{"compound": "2H-tungsten(IV) selenide", "system": "P_Se defect, M_tot = 1 μ_B at q = 0, M_tot = 0 μ_B at q = -1", "method": "hybrid DFT (HSE06)", "generalized coordinate change ΔQ, charge states 0/-1 [amu^½ Å]": 1.02, "largest shift in atomic position between the relaxed 0 and -1 charge states [angstrom]": 0.04}
{"compound": "4H-carborundum", "system": "Ru_i defect, M_tot = 0 μ_B at q = +2, M_tot = 1 μ_B at q = +1", "method": "hybrid DFT (HSE06)", "generalized coordinate change ΔQ, charge states +2/+1 [amu^½ Å]": 0.99, "largest shift in atomic position between the relaxed +2 and +1 charge states [angstrom]": 0.09}
{"compound": "monoclinic hafnium(IV) oxide", "system": "Mg_Hf–V_O center, 3-coordinate O site, mean O–Hf bond length 2.08 Å, spin-only moments 1 μB (charge +1) and 0 μB (charge 0)", "method": "DD-r²SCAN", "remark": "one charge is never the lowest (negative U)", "generalized coordinate change ΔQ, charge states +1/0 [amu^½ Å]": 3.36, "largest shift in atomic position between the relaxed +1 and 0 charge states [angstrom]": 0.25}
{"compound": "hexagonal La2O3", "space_group": "P-3m1", "system": "Co on La's site, net spin 6 μB at charge +2 and 5 μB at charge +1", "method": "DD-r²SCAN", "remark": "the same atoms are lower as another defect; the spin is unsure", "generalized coordinate change ΔQ, charge states +2/+1 [amu^½ Å]": 3.65, "largest shift in atomic position between the relaxed +2 and +1 charge states [angstrom]": 0.25}
{"compound": "bixbyite In2O3", "space_group": "Ia-3", "system": "Mg on In's site next to a vacancy of In, on the In site with 6 O neighbours at a mean 2.18 Å and the In site with 6 O neighbours at a mean 2.19 Å, net spin 2 μB at charge 0 and 1 μB at charge -1", "method": "DD-r²SCAN", "generalized coordinate change ΔQ, charge states 0/-1 [amu^½ Å]": 4.57, "largest shift in atomic position between the relaxed 0 and -1 charge states [angstrom]": 0.62}
{"compound": "rutile tin(IV) oxide", "system": "Pd_Sn defect, M_tot = 0 μ_B at q = 0, M_tot = 1 μ_B at q = -1", "method": "DFT (r2SCAN)", "remark": "one charge would lose its carrier to a band", "generalized coordinate change ΔQ, charge states 0/-1 [amu^½ Å]": 1.55, "largest shift in atomic position between the relaxed 0 and -1 charge states [angstrom]": 0.17}
{"compound": "Si (elemental silicon)", "system": "In_Si–Sn_Si center, M_tot = 1 μ_B at q = 0, M_tot = 0 μ_B at q = -1", "method": "HISS", "remark": "the pair isn't bound at some charges", "generalized coordinate change ΔQ, charge states 0/-1 [amu^½ Å]": 1.60, "largest shift in atomic position between the relaxed 0 and -1 charge states [angstrom]": 0.08}
{"compound": "AlN (aluminium nitride)", "system": "Li_Al defect, M_tot = 1 μ_B at q = -1, M_tot = 0 μ_B at q = -2", "method": "DFT (r2SCAN)", "generalized coordinate change ΔQ, charge states -1/-2 [amu^½ Å]": 1.01, "largest shift in atomic position between the relaxed -1 and -2 charge states [angstrom]": 0.22}
{"compound": "GaN (gallium mononitride)", "system": "Al_Ga–V_Ga center, overall spin moment 2 μB when the defect charge is +1, 3 μB when it is 0, metastable arrangement when it is +1", "method": "hybrid DFT (HSE06)", "remark": "may be a broken-symmetry spin state; the spin is unsure", "generalized coordinate change ΔQ, charge states +1/0 [amu^½ Å]": 1.49, "largest shift in atomic position between the relaxed +1 and 0 charge states [angstrom]": 0.14}
{"compound": "a Ga vacancy near the interface of pseudomorphic Al0.25Ga0.75N on GaN(0001)", "system": "6.2 Å into the GaN from interface 1, the Ga face, (0001), of GaN against Al0.25Ga0.75N, at a site bonded to 4 N", "method": "hybrid DFT (HSE06)", "remark": "one site in one model; the defect moves or rebonds away from this site; this method missed its lab check; includes rebonding", "offset ΔQ of the potential energy minima in the configuration coordinate diagram, +3/0 [amu^½ Å]": 11.7}
{"compound": "zinc-blende ZnS", "space_group": "F-43m", "system": "vacancy of S, net spin 0 μB at charge +2 and 1 μB at charge +1", "method": "DFT (r2SCAN)", "remark": "one charge is never the lowest (negative U)", "generalized coordinate change ΔQ, charge states +2/+1 [amu^½ Å]": 7.22, "largest shift in atomic position between the relaxed +2 and +1 charge states [angstrom]": 0.45}
{"compound": "GaP (gallium monophosphide)", "system": "As_Ga defect, M_tot = 0 μ_B at q = 0, M_tot = 1 μ_B at q = -1", "method": "HISS", "generalized coordinate change ΔQ, charge states 0/-1 [amu^½ Å]": 4.60, "largest shift in atomic position between the relaxed 0 and -1 charge states [angstrom]": 0.50}
{"compound": "extra oxygen atom in an interstitial position near the boundary between Al2O3 (amorphous) and In2O3(001) (bixbyite)", "system": "at a depth of 0.4 Å in amorphous Al2O3 from interface 2, bonded to 2 Al + 1 In for q = +2 and to 4 Al for q = -2", "method": "hybrid DFT (HSE06)", "remark": "one site in one model; the glass itself may hold the carrier; the defect moves or rebonds away from this site; its depth differs with its charge; a lower state of another sort isn't counted; this method missed its lab check; includes rebonding", "offset ΔQ of the potential energy minima in the configuration coordinate diagram, +2/+1 [amu^½ Å]": 9.2}
{"compound": "beta-trisilicon tetranitride", "space_group": "No. 176", "system": "C_Si–Ti_Si center, overall spin moment 0 μB when the defect charge is -2, 1 μB when it is -3, metastable arrangement when it is -2", "method": "HISS", "remark": "it has rearranged away from the named sites", "generalized coordinate change ΔQ, charge states -2/-3 [amu^½ Å]": 1.12, "largest shift in atomic position between the relaxed -2 and -3 charge states [angstrom]": 0.10}
{"compound": "cubic yttrium sesquioxide", "system": "N_O defect, M_tot = 1 μ_B at q = +2, M_tot = 0 μ_B at q = +1", "method": "DD-r²SCAN", "remark": "one charge is never the lowest (negative U); the spin is unsure", "generalized coordinate change ΔQ, charge states +2/+1 [amu^½ Å]": 2.21, "largest shift in atomic position between the relaxed +2 and +1 charge states [angstrom]": 0.12}
{"compound": "Ga_Hf near the a-HfO2/a-InGaZn4O7 interface", "system": "a-HfO2 side, 2.1 Å from interface 2, site with 8 O nearest neighbors", "method": "hybrid DFT (HSE06)", "remark": "one site in one model; a metastable level; this method missed its lab check; includes rebonding", "offset ΔQ of the potential energy minima in the configuration coordinate diagram, 0/-1 [amu^½ Å]": 16.8}